DFT results

At the r2SCAN+rVV10 with HSE06 band edges level, C2/m CuAl(001) on Fm-3m K2Te(110), fit 2 (remark: this method failed a lab check: a barrier's change between two metals on one substrate) shows an electron barrier height of 1.02 eV and a hole barrier height of 1.76 eV.
According to r2SCAN with HSE06 band edges, the interface between Pd and Si(111) has an electron barrier height of 0.625 eV and a hole barrier height of 0.494 eV. In the lab, Pd on Si shows a Schottky barrier for electrons of 0.711 eV (n-type, I-V) and a Schottky barrier for holes of 0.488 eV (p-type, I-V).
At the r2SCAN+rVV10 with HSE06 band edges level, hexagonal NbSe2(0001)/orthorhombic TlF3(010) (remark: this method failed a lab check: a barrier's change between two metals on one substrate) shows an electron barrier height of -0.271 eV and a hole barrier height of 3.51 eV.
At the r2SCAN+rVV10 with HSE06 band edges level, a Zr(0001)/bixbyite-structured Sc2O3(110) stack shows an electron barrier height of 1.13 eV.
According to r2SCAN+rVV10 with HSE06 band edges, CsCl-type TbMg(100)/cubic KZnF3(100) (remark: this method failed a lab check: a barrier's change between two metals on one substrate; 4f levels left out) has an electron barrier height of 1.13 eV and a hole barrier height of 5.25 eV.
According to r2SCAN+rVV10 with HSE06 band edges, Pm-3m CoAl(100) on Fm-3m LaP(100) (remark: this method failed a lab check: a barrier's change between two metals on one substrate) has an electron barrier height of -0.336 eV and a hole barrier height of 0.410 eV.
According to r2SCAN+rVV10 with HSE06 band edges, orthorhombic Mo2C(010)/orthorhombic AlGaN2(010) [wurtzite (10-10)] (remark: this method failed a lab check: a barrier's change between two metals on one substrate) has an electron barrier height of 1.59 eV and a hole barrier height of 2.79 eV.
According to r2SCAN+rVV10 with HSE06 band edges, face-centered cubic Al(100)/rhombohedral ZrCl2(0001), lattice match 2 (remark: this method failed a lab check: a barrier's change between two metals on one substrate) has an electron barrier height of 1.14 eV and a hole barrier height of 0.226 eV.
At the r2SCAN with HSE06 band edges level, the interface between W and AlGaAs2(001) (remark: this method failed a lab check: a barrier's change between two contacts on one III–V crystal; this method failed a lab check: a barrier's change between two nitrides or other such compounds on Si or Ge) shows an electron barrier height of 0.835 eV and a hole barrier height of 0.904 eV.
According to r2SCAN+rVV10 with HSE06 band edges, hexagonal Tb(0001)/hexagonal AlN(0001)A (remark: this method failed a lab check: a barrier's change between two metals on one substrate; 4f levels left out) has an electron barrier height of 2.92 eV and a hole barrier height of 2.72 eV.
At the r2SCAN+rVV10 with HSE06 band edges level, hexagonal La(0001)/cubic NaF(100) (remark: this method failed a lab check: a barrier's change between two metals on one substrate) shows an electron barrier height of 1.83 eV and a hole barrier height of 7.00 eV.
At the r2SCAN+rVV10 with HSE06 band edges level, face-centered cubic Al(100)/tetragonal LaOCl(001) (remark: this method failed a lab check: a barrier's change between two metals on one substrate) shows an electron barrier height of 1.83 eV and a hole barrier height of 3.77 eV.
According to r2SCAN+rVV10 with HSE06 band edges, B1 ThSe(100)/cubic C(111) (remark: this method failed a lab check: a barrier's change between two metals on one substrate) has an electron barrier height of 3.86 eV and a hole barrier height of 1.44 eV.
At the r2SCAN+rVV10 with HSE06 band edges level, trigonal HfTe2(0001)/cubic AlAs(111)A, lattice match 2 (remark: this method failed a lab check: a barrier's change between two metals on one substrate) shows an electron barrier height of 1.74 eV and a hole barrier height of 0.242 eV.
At the r2SCAN+rVV10 with HSE06 band edges level, a V(110)/Al2O3(01−12) (corundum type) stack shows an electron barrier height of 3.52 eV.
At the r2SCAN+rVV10 with HSE06 band edges level, hexagonal ZrB2(11-20)/tetragonal Dy2O2Te(101) (remark: this method failed a lab check: a barrier's change between two metals on one substrate; 4f levels left out) shows an electron barrier height of 0.604 eV and a hole barrier height of 1.06 eV.